r2SCAN predicts that As at the In position (As_In) in D019 Ti₃In (25% As doping) has a density of states within about 0.4 eV of the Fermi level of 1.030 states/eV per atom.
HSE06 predicts that the (11-20) surface of RuCo2Ni (R3m) (7.6 Å film) (remark: doubtful: the run may have ended in a false, metastable or unconverged electronic or spin state) has a work function of 4.20 eV.
PET-MAD-S 1.6 (machine-learned potential) gives the (010) Y₄AlCl₅ surface (C2/m) (d_slab = 3.7 Å) a surface energy of 0.67 J/m².
HSEsol predicts that the (11-20) KHBr₂ surface (P6₃/mmc) (d_slab = 7.7 Å) has an ionization energy of 7.02 eV.
EV93 predicts that the (11-20) In₂Ga₂PSb₃ surface (P3m1) (d_slab = 4.3 Å) has a theoretical smallest direct gap of 1.673 eV.
HSE12 predicts that ScMnCo₂C (P4/mmm) has a theoretical band gap of 0.00 eV.
r²SCAN+rVV10 predicts that Ti at the vanadium position (Ti_V) in scheelite scandium vanadate (1 in every 8 substituted) has a substitution energy of 0.53 eV.
PBEsol gives the (101) Ru₂CoAl₃ surface (P4/mmm) (d_slab = 5.6 Å) a work function of 4.27 eV.